Calculated properties

Mo (Im-3m), Ar on Mo's site at the 1/2⟨111⟩ 71° mixed dislocation, Burgers vector 1/2⟨111⟩, line along ⟨111⟩, glide plane (110), one defect per 8.1 Å of line; RPBE on PBEsol geometries (remark: the same calculation in r2SCAN missed its lab check in other metals); binding energy to the dislocation (positive if they attract) 2.05 eV
Si (Fd3̄m), manganese interstitial at the Lomer edge dislocation, Burgers vector 1/2⟨110⟩, line along ⟨110⟩, glide plane (001), core structure: 5/7 ring, one defect per 15.4 Å of line; dielectric-dependent r2SCAN hybrid on r2SCAN geometries (remark: the same calculation in r2SCAN missed its lab check; may be much too strong, as the cell's other dislocations add to the shear; the crystal between the cell's cores is strongly sheared); binding energy to the dislocation (positive if they attract, Fermi level at mid-gap, charge 0 at the core and +1 in the bulk) 0.68 eV
ZnO (P63mc), Zn vacancy at the perfect basal screw dislocation, Burgers vector 1/3⟨11-20⟩, line along ⟨11-20⟩, core structure: shuffle set, in the middle of a six-membered ring, one defect per 12.9 Å of line; dielectric-dependent r2SCAN hybrid on r2SCAN geometries (remark: the same calculation in r2SCAN missed its lab check in Si); binding energy to the dislocation (positive if they attract, charge -2) 1.02 eV
GaP (F4̄3m), As_Ga at the Ga core of the Lomer edge dislocation, Burgers vector 1/2⟨110⟩, line along ⟨110⟩, glide plane (001), core structure: 5/7 ring, one defect per 15.4 Å of line; r2SCAN (remark: this method missed its lab check in Si; includes the potential of a charged line, which depends on the cell; the crystal between the cell's cores is strongly sheared); binding energy to the dislocation (positive if they attract, Fermi level at mid-gap, charge +2 at the core and +1 in the bulk) 1.96 eV; binding energy to the dislocation (positive if they attract, charge +2) 2.45 eV; binding energy to the dislocation (positive if they attract, charge +1) 1.29 eV
Ge (Fd3̄m), C interstitial at the 90° Shockley partial dislocation, Burgers vector 1/6⟨112⟩, line along ⟨110⟩, glide plane (111), core structure: glide set, with the double-period reconstruction, one defect per 16.1 Å of line; HSE06 on r2SCAN geometries (remark: the same calculation in r2SCAN missed its lab check in Si; the core shifts or is rebuilt, so it depends on the defects' spacing; an electronic state is unsure); binding energy to the dislocation (positive if they attract, Fermi level 0.04 eV above the valence band) 1.72 eV; binding energy to the dislocation (positive if they attract, Fermi level 0.61 eV above the valence band) 2.01 eV
GaAs (F4̄3m), vacancy on the Ga sublattice at the As core of the Lomer edge dislocation, Burgers vector 1/2⟨110⟩, line along ⟨110⟩, glide plane (001), core structure: 5/7 ring, one defect per 16.0 Å of line; r2SCAN (remark: this method missed its lab check in Si; the clean dislocation would itself be charged; includes the potential of a charged line, which depends on the cell; the crystal between the cell's cores is strongly sheared); binding energy to the dislocation (positive if they attract, Fermi level 47% of the way up the gap, charge -1 at the core and -2 in the bulk) 1.76 eV
InP (F4̄3m), interstitial fluorine at the 90° Shockley partial with an phosphorus core, Burgers vector 1/6⟨112⟩, line along ⟨110⟩, glide plane (111), core structure: glide set, with the double-period reconstruction, one defect per 16.7 Å of line; HSE06 on r2SCAN geometries (remark: the same calculation in r2SCAN missed its lab check in Si; includes the potential of a charged line, which depends on the cell); binding energy to the dislocation (positive if they attract, Fermi level 0.55 eV above the valence band) 0.85 eV; binding energy to the dislocation (positive if they attract, Fermi level 1.35 eV above the valence band) 0.85 eV
GaN (P63mc), Cu on Ga's site at the threading mixed (a+c) dislocation, Burgers vector 1/3⟨11-23⟩, line along [0001], glide plane (1-100), lowest core structure found, one defect per 10.4 Å of line; HSE06 on r2SCAN geometries (remark: the same calculation in r2SCAN missed its lab check in Si; may not be converged with the cell's size; the clean core glided as it trapped holes); binding energy to the dislocation (positive if they attract, Fermi level 1 eV above the valence band) 2.34 eV; binding energy to the dislocation (positive if they attract, Fermi level 2.79 eV above the valence band) 2.01 eV
ZnS (F4̄3m), interstitial silver at the 30° Shockley partial with an zinc core, Burgers vector 1/6⟨112⟩, line along ⟨110⟩, glide plane (111), core structure: glide set, unreconstructed, one defect per 15.2 Å of line; HSE06 on r2SCAN geometries (remark: the same calculation in r2SCAN missed its lab check in Si; includes the potential of a charged line, which depends on the cell); binding energy to the dislocation (positive if they attract, charge +1) 0.18 eV; binding energy to the dislocation (positive if they attract, charge -1) 3.00 eV
Nb (Im3̄m), Sc solute substituting for Nb at the 71° mixed dislocation with Burgers vector 1/2⟨111⟩, b = 1/2⟨111⟩, line direction ⟨111⟩, slip plane (110), defect spacing of 8.5 Å along the line; RPBE on PBEsol geometries (remark: the same calculation in r2SCAN missed its lab check in other metals); binding energy to the dislocation (positive if they attract) 0.51 eV
SiC (F4̄3m), Nb_Si at the Si core of the 90° Shockley partial dislocation, Burgers vector 1/6⟨112⟩, line along ⟨110⟩, glide plane (111), core structure: glide set, with the double-period reconstruction, one defect per 12.3 Å of line; dielectric-dependent r2SCAN hybrid on r2SCAN geometries (remark: the same calculation in r2SCAN missed its lab check in Si); binding energy to the dislocation (positive if they attract, charge +1) 0.96 eV
AlAs (F4̄3m), manganese on the aluminum sublattice at the As-core 90° Shockley partial dislocation, Burgers vector 1/6⟨112⟩, line along ⟨110⟩, glide plane (111), core structure: glide set, with the double-period reconstruction, one defect per 16.1 Å of line; dielectric-dependent r2SCAN hybrid on r2SCAN geometries (remark: the same calculation in r2SCAN missed its lab check in Si; includes the potential of a charged line, which depends on the cell); binding energy to the dislocation (positive if they attract, charge -1) 0.83 eV
ZnTe (F4̄3m), S_Te at the Te core of the 30° Shockley partial dislocation, Burgers vector 1/6⟨112⟩, line direction ⟨110⟩, glide plane (111), lowest-energy core found, one defect per 17.3 Å of line; HSE06 on r2SCAN geometries (remark: the same calculation in r2SCAN missed its lab check in Si); binding energy to the dislocation (positive if they attract, Fermi level 0.5 eV above the valence band) 0.89 eV; binding energy to the dislocation (positive if they attract, Fermi level 2.08 eV above the valence band) 0.28 eV
Au (Fm3̄m), ruthenium replacing gold at the 60-degree (1/2)⟨110⟩ dislocation, b = 1/2⟨110⟩, line direction ⟨110⟩, slip plane (111), defect spacing of 8.7 Å along the line; RPBE on PBEsol geometries (remark: the same calculation in r2SCAN missed its lab check in other metals; only the best place tried, as it's hardly bound or is repelled); binding energy to the dislocation (positive if they attract) 0.03 eV
C (Fd3̄m), oxygen interstitial at the Lomer edge dislocation, Burgers vector 1/2⟨110⟩, line along ⟨110⟩, glide plane (001), core structure: 5/7 ring, one defect per 10.1 Å of line; HSE06 on r2SCAN geometries (remark: the same calculation in r2SCAN missed its lab check in Si; the crystal between the cell's cores is strongly sheared); binding energy to the dislocation (positive if they attract, charge 0) 7.82 eV